DFT results

According to r2SCAN with half a core hole, an O atom (neighbours Ga at 1.84 Å (which has 4 O), Ga at 1.89 Å (4 O), Ga at 1.92 Å (4 O); 2.33 Å from the defect) at an O vacancy (charge +2; the missing O was bonded to 3 Ga; nearest metals Ga at 1.9 Å, Ga at 2.2 Å, Ga at 2.3 Å, Ga at 3.0 Å and Ga at 3.5 Å) in amorphous Ga-Zn oxide (Ga:Zn = 5:1) (remark: such values missed their lab check; a learned potential made the glass) has a shift of the onset of the O K-edge absorption (relative to the same atom without the defect) of 0.82 eV and a shift of the centroid of the O K-edge absorption (relative to the same atom without the defect) of 0.36 eV. At the r2SCAN+rVV10 level, a short-circuited TaN(111)/Hf$_{0.5}$Zr$_{0.5}$O$_2$(001)/TaN(111) capacitor with a polar Pca2_1 film and Ta-terminated electrodes (monodomain ordered-alloy film 8 cation layers thick, rock-salt TaN strained into registry with it, atomically sharp interfaces, cubic fluorite taken as zero polarization, O added to the top interface at 1/2 per outermost cation, P$_{up}$ state (toward the top electrode)) (remark: not checked against measurements; an electrode reconstructed) shows an out-of-plane zero-field polarization of the structure in the film's middle (counted from cubic fluorite) of 55.0 μC/cm², an electric displacement field in the film's middle of 55.2 μC/cm² and an out-of-plane strain in the film's middle (relative to the bulk at the same in-plane lattice) of 0.0 %. At the PW6B95-D3(BJ)//ωB97X-D3(BJ) (ωB97X-V for some structures) level, the gas-phase WHCl$_4$ + AlH$_3$ ligand-exchange product complex before dissociation into WH$_2$Cl$_3$ and AlH$_2$Cl (spin doublet) (remark: not checked against measurements; strong spin-orbit coupling is left out) shows an enthalpy at 298 K relative to the separated reactants of -229.8 kJ/mol. According to RPBE, hexagonal CW (P-6m2, No. 187) (WC-type phase, uniaxially strained normal to (0001), no Poisson relaxation) (remark: past the first instability in r2SCAN) has a true tensile stress (at 15% tensile strain) of 85.1 GPa, a true tensile stress (at 18% tensile strain) of 92.7 GPa, a true tensile stress (at 21% tensile strain) of 97.7 GPa, a true tensile stress (at 24% tensile strain) of 100.2 GPa, a true tensile stress (at 27% tensile strain) of 100.7 GPa and a true tensile stress (at 30% tensile strain) of 100.0 GPa.